Computed values

formula & system & theory & remark & energy of the saddle point relative to the starting site (without zero-point energy) [eV] \\
\hline
outward diffusion of O at the Ru/Si-terminated CsCl-type RuSi(110) surface & the most weakly bound atom of an adsorbed layer of 9.6 O atoms/nm² (7 per cell), with the others left on the surface, from its most stable site 2.15 to 4.3 Å deep to that up to 2.15 Å deep & rev-vdW-DF2 & not checked against measurements; the layer reconstructs the surface, and other reconstructions may be lower; a whole plane shifted sideways, so it may depend on the slab's size; the saddle leads to a state with another adatom moved; not the effective barrier, as the route passes a lower minimum that would trap the atom & 0.69 \\
migration of the H atom deeper into Ru at its (10$\bar{1}$1) surface & adsorbed hydrogen at 15.1 atoms per nm² (10 per cell), only the most loosely bound atom below the surface, moving from its most favorable site at most 2.15 Å deep to the most favorable one between 2.15 and 4.3 Å deep & r²SCAN+rVV10 on rescaled rev-vdW-DF2 geometries & not checked against measurements; not the effective barrier, as the route passes a lower minimum that would trap the atom & 0.52 \\